First-principles data

Q: What does PBE give for TaNbP$_2$(100) in Imm2 (5.0-Å-thick slab) (remark: doubtful: it includes the strain energy of another functional's geometry)?
A: The surface energy is 2.8 J/m².

Task: estimate the PBE result for Al$_2$AsSb(100) in P-4m2 (19.1-Å-thick slab).
Answer: surface energy 0.6 J/m²